Within HSE06, a neutral vacant tungsten site (VW) (4-fold site) in YAgW$_2$O$_8$ in C2/m, no. 12 (calculated in a cell of 24 atoms) is found to have a theoretical widest gap near the Fermi level of 2.116 eV, a theoretical gap between filled and empty levels of 2.116 eV, a net spin moment of the cell of 2 μB and a largest spin moment on one atom of 1.269 μB.